* bare CoSi2(111), ending in a Si-Co-Si trilayer, surface Si atom (bonded to 3 Co and Si, and to N of the adsorbate; 0.1 Å above the adsorbate-free surface's top heavy atom) beside intact adsorbed N2O, coverage 0.91 per nm²: r2SCAN+rVV10 (remark: at best metastable, as a reacted form is lower) distance from Si to its nearest bonded Co neighbour 2.21 angstrom, maximum Si–Co bond length 2.38 angstrom, Si–Si bond length 2.61 angstrom, d(Si–N_ads) 1.81 angstrom
* Mo(N(CH$_3$)$_2$)3* → Mo(N(CH$_3$)$_2$)2* + N(CH$_3$)$_2$* on the Si-terminated Mo$_3$Si(110) surface: rev-vdW-DF2 (remark: this method puts whole depositions too far uphill) Δ$_r$E for separately adsorbed species -0.46 eV
* conversion of Ta(NH$_2$)F$_3$* to Ta(HF)(NH)F$_2$* on N-terminated ε-TaN(10$\bar{1}$1): optB88-vdW//rev-vdW-DF2 (remark: this method puts whole depositions too far uphill) Δ$_r$E for separately adsorbed species 1.44 eV
* gaseous VI4, name: vanadium tetraiodide: ωB97M-V//ωB97X-D3(BJ) (remark: not checked against measurements; unsure, as CCSD(T) disagrees; the double hybrid and the other functionals disagree) vertical ionization energy 8.58 eV, adiabatic ionisation potential (AIP) 8.56 eV